Calculated properties

At the r2SCAN level, Ba5Pt2Zn5 (C2/m) shows an elastic constant C11 of 42.4 GPa, an elastic constant C12 of 24.4 GPa, an elastic constant C13 of 12.4 GPa, an elastic constant C22 of 50.7 GPa, an elastic constant C23 of 17.4 GPa and an elastic constant C33 of 43.1 GPa.

According to r2SCAN, SrNb₅Se₈ (C2/m) has an elastic constant C44 of 39.5 GPa, an elastic constant C55 of 49.5 GPa, an elastic constant C66 of 45.8 GPa, an elastic constant C15 of 4.9 GPa, an elastic constant C25 of 6.2 GPa and an elastic constant C35 of 17.2 GPa.

At the r2SCAN+U level, V₄Si₄O₁₃ (P1̄) shows an elastic constant C11 of 264 GPa, an elastic constant C12 of 91.0 GPa, an elastic constant C13 of 59.4 GPa, an elastic constant C22 of 198 GPa, an elastic constant C23 of 85.8 GPa and an elastic constant C33 of 208 GPa.

At the r2SCAN level, Ca₂PdGa₃ (Cm) shows an elastic constant C11 of 91.3 GPa, an elastic constant C12 of 43.3 GPa, an elastic constant C13 of 43.2 GPa, an elastic constant C22 of 127 GPa, an elastic constant C23 of 41.8 GPa and an elastic constant C33 of 101 GPa.